Computed values

Formula	Case	Functional	Remark	Result
amorphous HfO2 with 6.7 OH per nm²	(cyclopentadienyl)tris(dimethylamido)hafnium adsorbed on a full inhibitor layer of 3-hexyne (bound by hexyne + H* → C6H11*; 2.5 per nm²), 1.19 nm² cell	transition-state theory on ωB97M-V//r2SCAN+rVV10	not checked against measurements; one patch of a glass that a learned potential made; with estimated vibrations	Arrhenius activation energy of molecular desorption (250 °C) 0.77 eV; log10 of the rate constant of molecular desorption in s⁻¹ (150 °C) 9.9; log10 of the rate constant of molecular desorption in s⁻¹ (250 °C) 11.7; log10 of the rate constant of molecular desorption in s⁻¹ (350 °C) 12.9
clean Ru(0001)	tetrakis(dimethylamido)titanium adsorbed on a full inhibitor layer of aniline (bound by aniline → C6H6N* + ½ H2; 1.9 per nm²), 1.57 nm² periodic slab model	transition-state theory on optB88-vdW//r2SCAN+rVV10	not checked against measurements; with estimated vibrations	Arrhenius activation energy of molecular desorption (250 °C) 0.99 eV; log10 of the rate constant of molecular desorption in s⁻¹ (150 °C) 7.1; log10 of the rate constant of molecular desorption in s⁻¹ (250 °C) 9.3; log10 of the rate constant of molecular desorption in s⁻¹ (350 °C) 10.8
clean W(110)	tetrakis(tert-butoxo)hafnium adsorbed on a full inhibitor layer of trimethoxy(propyl)silane (bound by Si(nPr)(OMe)3 → SiC5H13O2* + CH2O* + ½ H2; 2.0 per nm²), 1.48 nm² periodic slab model	transition-state theory on r2SCAN+rVV10	not checked against measurements; with estimated vibrations	Arrhenius activation energy of molecular desorption (250 °C) 0.96 eV; log10 of the prefactor of molecular desorption in s⁻¹ (250 °C) 20.8; log10 of the rate constant of molecular desorption in s⁻¹ (150 °C) 9.4; log10 of the rate constant of molecular desorption in s⁻¹ (250 °C) 11.6; log10 of the rate constant of molecular desorption in s⁻¹ (350 °C) 13.1
amorphous Al2O3 with 7.2 OH per nm²	tricarbonyl(trimethylenemethane)ruthenium adsorbed on a full inhibitor layer of ethanol (bound by EtOH + OH* → C2H5O* + H2O; 5.4 per nm²), less one molecule per cell,, 1.11 nm² cell	transition-state theory on optB88-vdW//r2SCAN+rVV10	not checked against measurements; one patch of a glass that a learned potential made; the slab has a lower form; with estimated vibrations	Arrhenius activation energy of molecular desorption (250 °C) 0.95 eV; log10 of the rate constant of molecular desorption in s⁻¹ (150 °C) 7.3; log10 of the rate constant of molecular desorption in s⁻¹ (250 °C) 9.5; log10 of the rate constant of molecular desorption in s⁻¹ (350 °C) 11.0